Formula & Space group & Method & Energy relative to the R3c structure [meV/atom] \\
\hline
LiTaO3 & Cmcm & PBE & 148.0 \\